DFT results

Rh4Pd2In2C (P4/mmm) by DFT-r2SCAN => calculated E<sub>gap</sub> 0.00 eV
orthorhombic BaAg<sub>2</sub>F<sub>4</sub> (Pnma) by evGW0 => calculated E<sub>gap</sub> 4.52 eV
monoclinic Ca<sub>3</sub>Al<sub>2</sub>P<sub>4</sub> (C2/c) by DFT-HSE06 => calculated E<sub>gap</sub> 1.90 eV
triclinic AgZn<sub>3</sub>GaS<sub>5</sub> (P1) by DFT-HSE06 => calculated E<sub>gap</sub> 2.91 eV
orthorhombic InAl<sub>2</sub>N<sub>3</sub> (Cmc2<sub>1</sub>) by DFT-HSE06 => calculated E<sub>gap</sub> 3.55 eV
tetragonal Sr<sub>3</sub>AlO<sub>4</sub>F (I4/mcm) by DFT-HSE06 => calculated E<sub>gap</sub> 6.04 eV
GdBiTe3 (R3m) by DFT-HSE06 => calculated E<sub>gap</sub> 1.52 eV
SrYScTe4 (P2/m) by DFT-HSE06 => calculated E<sub>gap</sub> 1.02 eV
monoclinic SiTeSe (P2<sub>1</sub>/c) by DFT-HSE06 => calculated E<sub>gap</sub> 2.47 eV
irarsite (IrAsS) (P2<sub>1</sub>3) by r²SCAN+rVV10 => calculated E<sub>gap</sub> 1.84 eV
α-gallium germanium telluride by r²SCAN+D4 => calculated E<sub>gap</sub> 0.56 eV
rhombohedral La<sub>2</sub>ZnMnO<sub>6</sub> (R-3) by DFT-HSE06 => calculated E<sub>gap</sub> 3.62 eV
rhombohedral Mg<sub>2</sub>TeI<sub>2</sub> (R-3m) by HSE06+D3 => calculated E<sub>gap</sub> 2.35 eV
orthorhombic Cu<sub>2</sub>SiSeS<sub>2</sub> (Imm2) by DFT-HSE06 => calculated E<sub>gap</sub> 1.27 eV
cubic lithium fluoride (Fm-3m) by r²SCAN0 => calculated E<sub>gap</sub> 13.31 eV; vs experiment: band gap 14.4 eV
BaSn2P2 (R-3m) by DFT-HSE06 => calculated E<sub>gap</sub> 0.21 eV
triclinic TaBr<sub>4</sub>Cl (P-1) by DFT-HSE06 => calculated E<sub>gap</sub> 3.29 eV
α-strontium phosphate by DFT-HSE06 => calculated E<sub>gap</sub> 7.44 eV
rhombohedral La<sub>2</sub>PSe (R-3m) by DFT-r2SCAN => calculated E<sub>gap</sub> 0.00 eV
TlZnGaO4 (R3m) by evGW0 => calculated E<sub>gap</sub> 2.27 eV
orthorhombic Ag<sub>2</sub>HgSiS<sub>4</sub> (Pna2<sub>1</sub>) by DFT-r2SCAN => calculated E<sub>gap</sub> 1.27 eV
Sr3Fe3TaSi2O14 (P321) by DFT-HSE06 => calculated E<sub>gap</sub> 4.17 eV
tetragonal CuIn<sub>3</sub>P<sub>2</sub>Se<sub>2</sub> (P-4m2) by TASK => calculated E<sub>gap</sub> 0.66 eV
cubic K<sub>3</sub>AsSe<sub>3</sub> (P2<sub>1</sub>3) by DFT-HSE06 => calculated E<sub>gap</sub> 3.00 eV
TiNiSi-type MnCoSi by DFT-r2SCAN => calculated E<sub>gap</sub> 0.00 eV
monoclinic RbPd<sub>3</sub>O<sub>6</sub> (C2/m) by r²SCANh => calculated E<sub>gap</sub> 1.56 eV
Mg2SnSiP4 (I-4) by G0W0 with spin-orbit coupling => calculated E<sub>gap</sub> 2.54 eV
two-layer pseudowollastonite (CaSiO3) (C2/c) by an optimally tuned hybrid => calculated E<sub>gap</sub> 8.41 eV
cubic InNb<sub>3</sub>N<sub>4</sub> (Pm-3m) by DFT-PBEsol => calculated E<sub>gap</sub> 0.00 eV
rhombohedral magnesium cyanamide (R-3m) by GW (G0W0 from r²SCAN) => calculated E<sub>gap</sub> 6.76 eV
monoclinic Mg<sub>2</sub>ZnTe<sub>3</sub> (Cc) by r²SCANh => calculated E<sub>gap</sub> 3.11 eV
orthorhombic HfSiTe<sub>3</sub> (Pnma) by r²SCAN+rVV10 => calculated E<sub>gap</sub> 0.15 eV